When WCu [P4/mmm, No. 123] (on the lattice of WIr) is calculated with SG4, the density of states N(E) averaged over approximately EF ± 0.2 eV is 0.765 states/eV per atom, the avg. Fermi velocity vF is 4.567 10⁵ m/s, the intraband plasma frequency ωp (isotropic average) is 6.185 eV, the unscreened plasma energy in the basal plane is 6.809 eV, the ħω_p,c is 4.693 eV and the direction-averaged ρλ is 8.035 10⁻¹⁶ Ω m².